Calculated properties

[HSE06] ZrS₂ (Fd3̄m, no. 227): theoretical band gap = 1.24 eV; vs observed: ZrS2 (phase not stated): band gap 1.7 eV (bulk)